Computed values

Within r²SCAN-D4/SMD//B3LYP-D4, the aqueous cleavage of the Si-H bond of Si(AsH2)(SiH3)(OH)-H (a cluster model of silicon with arsenic) by HF (3 further explicit waters, etchant at 1 mol/L, associative path) (remark: this method missed its lab check; the change with temperature is unreliable) is found to have a log10 of the Eyring rate per bond in s⁻¹ (80 °C, 1 mol/L of etchant) of 3.6.
Within PBE0-D3(BJ)/SMD//B3LYP-D4, the aqueous oxidation of the Ge-Si bond of Ge(OH)2F-SiH3 (a cluster model of SiGe) by H2O2 (3 further explicit waters, etchant at 1 mol/L, multistep oxidation) (remark: this method missed its lab check; the change with temperature is unreliable; ωB97M-V's barriers for Ge and SiGe are far above those from measured etch rates) is found to have a log10 of the Eyring rate per bond in s⁻¹ (80 °C, 1 mol/L of etchant) of 2.0.
Within PBE0-D3(BJ)/SMD//B3LYP-D4, the Si–F bond-breaking reaction of SiF3-F with NH3 in water (microsolvated by 3 extra waters, 1 mol/L etchant, associative route) (remark: this method missed its lab check; the change with temperature is unreliable) is found to have a log10 of the Eyring rate per bond in s⁻¹ (80 °C, 1 mol/L of etchant) of 1.3.
the aqueous cleavage of the Si-Si bond of Si(OH)2-Si on an edge of a ten-atom cage cut from silicon and capped with H, as on a (100) face (a cluster model of silicon) by HF2⁻ (3 further explicit waters, etchant at 1 mol/L, associative path) was studied in r²SCAN-D4/SMD//B3LYP-D4 (remark: this method missed its lab check; the change with temperature is unreliable), where its log10 of the Eyring rate per bond in s⁻¹ (80 °C, 1 mol/L of etchant) equals 5.1.
Within r²SCAN-D4/SMD//B3LYP-D4, the aqueous-phase reaction of F⁻ with the aluminum silicate model cluster Si(OH)3–OAl(OH)2(H2O) that breaks the Si–O bond (microsolvated by 3 extra waters, 1 mol/L etchant, associative route) (remark: this method missed its lab check; the change with temperature is unreliable; the metal has fewer neighbors than in many solids, so may react far more easily than its film; the metal may hold too few waters; forms with a further bridge, which can be much lower, were left out) is found to have a log10 of the Eyring rate per bond in s⁻¹ (80 °C, 1 mol/L of etchant) of 2.7.
the breaking of the Si-C bond in a cluster model of SiC or SiCO, Si(OH)3-C(SiH3)3, through acid hydrolysis with H3O⁺ in water (microsolvated by 3 extra waters, 1 mol/L etchant, associative route) was studied in ωB97M-V/C-PCM//B3LYP-D4 (remark: this method missed its lab check; the change with temperature is unreliable; probably too high, as the hydronium must stay beside the bond), where its log10 of the Eyring rate per bond in s⁻¹ (80 °C, 1 mol/L of etchant) equals -18.1 and its log10 of the Eyring rate per bond in s⁻¹ (160 °C, 1 mol/L of etchant) equals -14.3.
Within r²SCAN-D4/SMD//B3LYP-D4, the aqueous-phase scission of the Si-C linkage by HF in the Si(OH)3-CH3 cluster representing a low-κ SiCOH dielectric (microsolvated by 3 extra waters, 1 mol/L etchant, associative route) (remark: this method missed its lab check; the change with temperature is unreliable) is found to have a log10 of the Eyring rate per bond in s⁻¹ (80 °C, 1 mol/L of etchant) of -10.2.
attack of HF2⁻ in water that cleaves the Si–N bond at the SiH-NH corner of a Si4(NH)6 cage (a model of silicon nitride with the other corners H-capped) (microsolvated by 3 extra waters, 1 mol/L etchant, associative route) was studied in PBE0-D3(BJ)/SMD//B3LYP-D4 (remark: this method missed its lab check; the change with temperature is unreliable; ωB97M-V's Si-N barriers are far below those from measured etch rates), where its log10 of the Eyring rate per bond in s⁻¹ (80 °C, 1 mol/L of etchant) equals 6.0.
Ge–Si bond cleavage in GeHF2-SiH3 (a cluster model of SiGe) by F⁻ in aqueous solution (microsolvated by 3 extra waters, 1 mol/L etchant, associative route) was studied in PBE0-D3(BJ)/SMD//B3LYP-D4 (remark: this method missed its lab check; the change with temperature is unreliable; B3LYP-D4 and ωB97M-V disagree, so the saddle may be misplaced; ωB97M-V's barriers for Ge and SiGe are far above those from measured etch rates), where its log10 of the Eyring rate per bond in s⁻¹ (80 °C, 1 mol/L of etchant) equals -10.7.
the breaking of the Si-N bond in a cluster model of SiCN, Si(CH3)(NH2)2-NHSiH3, on reaction with H3PO4 in the aqueous phase (microsolvated by 3 extra waters, 1 mol/L etchant, associative route) was studied in ωB97M-V/C-PCM//B3LYP-D4 (remark: this method missed its lab check; the change with temperature is unreliable; probably overstates the barrier, as another protonated group would leave first; ωB97M-V's Si-N barriers are far below those from measured etch rates), where its log10 of the Eyring rate per bond in s⁻¹ (80 °C, 1 mol/L of etchant) equals 1.7 and its log10 of the Eyring rate per bond in s⁻¹ (160 °C, 1 mol/L of etchant) equals 3.5.
Within DLPNO-CCSD(T)/CBS//B3LYP-D4 plus ωB97M-V/SMD solvation, water-induced Si–Si bond scission in the Si(OH)3-SiH3 cluster model of silicon in aqueous solution (associative route in pure H₂O, 3 explicit waters in addition to the reactants) (remark: this method missed its lab check; the change with temperature is unreliable) is found to have a log10 of the Eyring rate per bond in s⁻¹ (80 °C, in pure water) of -5.1 and a log10 of the Eyring rate per bond in s⁻¹ (160 °C, in pure water) of -3.4.
the aqueous cleavage of the Si-O bond of Si(CH3)2(OSi(CH3)3)-OSi(CH3)3 by acid hydrolysis with H3O⁺ (3 more waters included explicitly, 1 mol dm⁻³ etchant, proceeds directly with no adduct) was studied in ωB97M-V/C-PCM//B3LYP-D4 (remark: this method missed its lab check; the change with temperature is unreliable; the vibrations don't confirm a saddle; probably too high, as the hydronium must stay beside the bond), where its log10 of the Eyring rate per bond in s⁻¹ (80 °C, 1 mol/L of etchant) equals -2.5 and its log10 of the Eyring rate per bond in s⁻¹ (160 °C, 1 mol/L of etchant) equals -1.4.
the aqueous cleavage of the Ge-Cl bond of Ge(OH)3-Cl by water (3 further explicit waters, in pure water, associative path) was studied in PBE0-D3(BJ)/SMD//B3LYP-D4 (remark: this method missed its lab check; the change with temperature is unreliable), where its log10 of the Eyring rate per bond in s⁻¹ (80 °C, in pure water) equals 7.6 and its log10 of the Eyring rate per bond in s⁻¹ (160 °C, in pure water) equals 6.8.
Within r²SCAN-D4/SMD//B3LYP-D4, the aqueous cleavage of the Si-O bond of Si(OSiH3)2(NH2)-OSiH3 (a cluster model of silicon oxynitride) by water (3 further explicit waters, in pure water, associative path) (remark: this method missed its lab check; the change with temperature is unreliable) is found to have a log10 of the Eyring rate per bond in s⁻¹ (80 °C, in pure water) of 1.6 and a log10 of the Eyring rate per bond in s⁻¹ (160 °C, in pure water) of 1.6.
the aqueous cleavage of the Si-O bond of Si(OSiH3)2(CH3)-OSiH3 (a cluster model of a low-k organosilicate) by water (helped by ethylenediamine) (3 further explicit waters, etchant at 1 mol/L, associative path) was studied in PBE0-D3(BJ)/SMD//B3LYP-D4 (remark: this method missed its lab check; the change with temperature is unreliable), where its log10 of the Eyring rate per bond in s⁻¹ (80 °C, 1 mol/L of etchant) equals 1.7.
Within PBE0-D3(BJ)/SMD//B3LYP-D4, the wet-etch step in which liquid water breaks the Si-H bond of the silicon model cluster SiH(SiH3)2-H (associative route in pure H₂O, 3 explicit waters in addition to the reactants) (remark: this method missed its lab check; the change with temperature is unreliable) is found to have a log10 of the Eyring rate per bond in s⁻¹ (80 °C, in pure water) of -6.0 and a log10 of the Eyring rate per bond in s⁻¹ (160 °C, in pure water) of -4.1.
H3PO4-induced Y–O bond scission in Y(OH)2(H2O)-OSi(OH)3 (a cluster representing yttrium silicate) in water (microsolvated by 3 extra waters, 1 mol/L etchant, metal binds the entering ligand first) was studied in r²SCAN-D4/SMD//B3LYP-D4 (remark: this method missed its lab check; the change with temperature is unreliable; rough, as its top isn't a saddle; the metal has fewer neighbors than in many solids, so may react far more easily than its film; the metal may hold too few waters; ωB97M-V's barriers on metals are below measured ones; forms with a further bridge, which can be much lower, were left out), where its log10 of the Eyring rate per bond in s⁻¹ (80 °C, 1 mol/L of etchant) equals 6.1 and its log10 of the Eyring rate per bond in s⁻¹ (160 °C, 1 mol/L of etchant) equals 7.3.
aqueous Si-O scission with H2O2 as the etching species (no O-O cleavage, Si(OH)3-OSiH3 cluster for SiO2) (microsolvated by 3 extra waters, 1 mol/L etchant, associative route) was studied in DLPNO-CCSD(T)/CBS//B3LYP-D4 plus ωB97M-V/SMD solvation (remark: this method missed its lab check; the change with temperature is unreliable), where its log10 of the Eyring rate per bond in s⁻¹ (80 °C, 1 mol/L of etchant) equals -3.2.
the scission of the Si-N bond of SiF3-N(SiH3)2 (a Si3N4 model cluster) by H2PO4⁻ in aqueous solution (microsolvated by 3 extra waters, 1 mol/L etchant, associative route) was studied in PBE0-D3(BJ)/SMD//B3LYP-D4 (remark: this method missed its lab check; the change with temperature is unreliable; another path, with a much lower barrier, may be taken instead; ωB97M-V's Si-N barriers are far below those from measured etch rates), where its log10 of the Eyring rate per bond in s⁻¹ (80 °C, 1 mol/L of etchant) equals 5.3 and its log10 of the Eyring rate per bond in s⁻¹ (160 °C, 1 mol/L of etchant) equals 4.8.
the aqueous cleavage of the Si-N bond of Si(OH)3-N(SiH3)2 (a cluster model of silicon nitride) by OH⁻ with N(CH3)4⁺ (3 further explicit waters, etchant at 1 mol/L, its parts already together, associative path) was studied in PBE0-D3(BJ)/SMD//B3LYP-D4 (remark: this method missed its lab check; the change with temperature is unreliable; ωB97M-V's Si-N barriers are far below those from measured etch rates), where its log10 of the Eyring rate per bond in s⁻¹ (80 °C, 1 mol/L of preassociated etchant) equals 2.5.
Within PBE0-D3(BJ)/SMD//B3LYP-D4, the cleavage of the Hf-N bond by aqueous F⁻ in the Hf(OH)3-NH2 cluster model of an oxidized Hf nitride surface (microsolvated by 3 extra waters, 1 mol/L etchant, metal binds the entering ligand first) (remark: this method missed its lab check; the change with temperature is unreliable; the metal has fewer neighbors than in many solids, so may react far more easily than its film; the metal may hold too few waters; ωB97M-V's barriers on metals are below measured ones) is found to have a log10 of the Eyring rate per bond in s⁻¹ (80 °C, 1 mol/L of etchant) of 6.5.
Si–O bond cleavage in the silicon cluster model SiH2(SiH3)-OH by HF in aqueous solution (microsolvated by 3 extra waters, 1 mol/L etchant, associative route) was studied in PBE0-D3(BJ)/SMD//B3LYP-D4 (remark: this method missed its lab check; the change with temperature is unreliable), where its log10 of the Eyring rate per bond in s⁻¹ (80 °C, 1 mol/L of etchant) equals 3.4.
the oxidation of the Si–Ge bond in the SiGe cluster model SiH3-GeH3 by HO2⁻ in water (stepwise oxidation mechanism, 3 additional explicit waters, etchant concentration 1 mol/L) was studied in ωB97M-V/C-PCM//B3LYP-D4 (remark: this method missed its lab check; the change with temperature is unreliable; ωB97M-V's barriers for Ge and SiGe are far above those from measured etch rates), where its log10 of the Eyring rate per bond in s⁻¹ (80 °C, 1 mol/L of etchant) equals 5.6.
Within DLPNO-CCSD(T)/CBS//B3LYP-D4 plus ωB97M-V/SMD solvation, bond-breaking attack by aqueous H2O2, whose O–O bond stays intact, on the Al–O bond of the Al-silicate model cluster Al(OH)2(H2O)–OSi(OH)3 (microsolvated by 3 extra waters, 1 mol/L etchant, metal binds the entering ligand first) (remark: this method missed its lab check; the change with temperature is unreliable; the metal has fewer neighbors than in many solids, so may react far more easily than its film; the metal may hold too few waters; ωB97M-V's barriers on metals are below measured ones; forms with a further bridge, which can be much lower, were left out) is found to have a log10 of the Eyring rate per bond in s⁻¹ (80 °C, 1 mol/L of etchant) of 2.0.
Within DLPNO-CCSD(T)/CBS//B3LYP-D4 plus ωB97M-V/SMD solvation, the aqueous cleavage of the Si-N bond of Si(OH)3-NH2 (a cluster model of silicon nitride) by H2F3⁻ (3 further explicit waters, etchant at 1 mol/L, associative path) (remark: this method missed its lab check; the change with temperature is unreliable; ωB97M-V's Si-N barriers are far below those from measured etch rates) is found to have a log10 of the Eyring rate per bond in s⁻¹ (80 °C, 1 mol/L of etchant) of 7.7.
Within ωB97M-V/C-PCM//B3LYP-D4, the aqueous cleavage of the Si-P bond of SiH2(OH)-PH2 (a cluster model of phosphorus-doped silicon) by HF2⁻ (3 further explicit waters, etchant at 1 mol/L, associative path) (remark: this method missed its lab check; the change with temperature is unreliable; rough, as its top isn't a saddle) is found to have a log10 of the Eyring rate per bond in s⁻¹ (80 °C, 1 mol/L of etchant) of 3.1.
Within LC-ωPBE-D3(BJ)/SMD//B3LYP-D4, the aqueous reaction in which ethaneperoxoic acid oxidizes SiH3-H at its Si–H bond (one-step oxidation, [etchant] = 1 M, 3 extra explicit H2O) (remark: this method missed its lab check; the change with temperature is unreliable) is found to have a log10 of the Eyring rate per bond in s⁻¹ (80 °C, 1 mol/L of etchant) of -10.8.
Within LC-ωPBE-D3(BJ)/SMD//B3LYP-D4, the aqueous cleavage of the Ge-N bond of Ge(OH)3-NHGeH3 (a cluster model of germanium oxynitride) by HF (microsolvated by 3 extra waters, 1 mol/L etchant, associative route) (remark: this method missed its lab check; the change with temperature is unreliable) is found to have a log10 of the Eyring rate per bond in s⁻¹ (80 °C, 1 mol/L of etchant) of 6.6.
the aqueous cleavage of the B-O bond of [B(OH)2F-OSiH3]⁻ (a cluster model of borosilicate glass) by H3PO4 (3 more waters included explicitly, 1 mol dm⁻³ etchant, proceeds dissociatively) was studied in LC-ωPBE-D3(BJ)/SMD//B3LYP-D4 (remark: this method missed its lab check; the change with temperature is unreliable), where its log10 of the Eyring rate per bond in s⁻¹ (80 °C, 1 mol/L of etchant) equals 5.6 and its log10 of the Eyring rate per bond in s⁻¹ (160 °C, 1 mol/L of etchant) equals 5.1.
Within ωB97M-V/C-PCM//B3LYP-D4, aqueous Si-Br bond breaking on post-halogen-etch Si (Si(SiH3)3-Br cluster) with HF as the attacking species (microsolvated by 3 extra waters, 1 mol/L etchant, associative route) (remark: this method missed its lab check; the change with temperature is unreliable; rough, as its top isn't a saddle) is found to have a log10 of the Eyring rate per bond in s⁻¹ (80 °C, 1 mol/L of etchant) of 5.4.
Within PBE0-D3(BJ)/SMD//B3LYP-D4, the breaking of the Si-O bond in a cluster model of SiO2, Si(OSiH3)2(OH)-OSiH3, on reaction with H3PO4 in the aqueous phase (microsolvated by 3 extra waters, 1 mol/L etchant, associative route) (remark: this method missed its lab check; the change with temperature is unreliable) is found to have a log10 of the Eyring rate per bond in s⁻¹ (80 °C, 1 mol/L of etchant) of -0.2 and a log10 of the Eyring rate per bond in s⁻¹ (160 °C, 1 mol/L of etchant) of 0.1.
Within r²SCAN-D4/SMD//B3LYP-D4, the aqueous cleavage of the Si-O bond of Si(OH)F2-OSiH3 (a cluster model of SiO2) by NH2O⁻ (3 further explicit waters, etchant at 1 mol/L, associative path) (remark: this method missed its lab check; the change with temperature is unreliable) is found to have a log10 of the Eyring rate per bond in s⁻¹ (80 °C, 1 mol/L of etchant) of 3.0.